Computed values

| compound | space group | theory | result |
|---|---|---|---|
| BaAu2In2 | Pnma, orthorhombic | DFT (r2SCAN) | Im ε_inter at ħω = 0.5 eV 89; Im ε_inter at ħω = 0.75 eV 54; Im ε_inter at ħω = 1 eV 41; Im ε_inter at ħω = 1.25 eV 31; Im ε_inter at ħω = 1.5 eV 21; Im ε_inter at ħω = 2 eV 11 |
| ScHf2Zn6 | P6/mmm, hexagonal | DFT (r2SCAN) | Im ε_inter at ħω = 0.5 eV 52; Im ε_inter at ħω = 0.75 eV 20; Im ε_inter at ħω = 1 eV 20; Im ε_inter at ħω = 1.25 eV 24; Im ε_inter at ħω = 1.5 eV 22; Im ε_inter at ħω = 2 eV 13 |
| Pd2PtP | Pnma, orthorhombic | DFT (r2SCAN) | Im ε_inter at ħω = 3 eV 13; Im ε_inter at ħω = 5 eV 6.9 |
| Zr8Sn2Sb | C2/m | DFT (r2SCAN) | Im ε_inter at ħω = 0.5 eV 75; Im ε_inter at ħω = 0.75 eV 46; Im ε_inter at ħω = 1 eV 33; Im ε_inter at ħω = 1.25 eV 31; Im ε_inter at ħω = 1.5 eV 30; Im ε_inter at ħω = 2 eV 22 |
| RhPtZnIn | Pmmm, orthorhombic | DFT (r2SCAN) | Im ε_inter at ħω = 3 eV 11; Im ε_inter at ħω = 5 eV 7.0 |
| La12Ni6Ga | Im-3, cubic | DFT (r2SCAN) | Im ε_inter at ħω = 3 eV 12; Im ε_inter at ħω = 5 eV 5.6 |
| Mg4In3Sn2 | P-1, triclinic | DFT (r2SCAN) | Im ε_inter at ħω = 0.5 eV 190; Im ε_inter at ħω = 0.75 eV 101; Im ε_inter at ħω = 1 eV 61; Im ε_inter at ħω = 1.25 eV 39; Im ε_inter at ħω = 1.5 eV 31; Im ε_inter at ħω = 2 eV 25 |
| ErPtAl | Pnma | DFT (r2SCAN) | Im ε_inter at ħω = 0.5 eV 39; Im ε_inter at ħω = 0.75 eV 43; Im ε_inter at ħω = 1 eV 42; Im ε_inter at ħω = 1.25 eV 35; Im ε_inter at ħω = 1.5 eV 24; Im ε_inter at ħω = 2 eV 15 |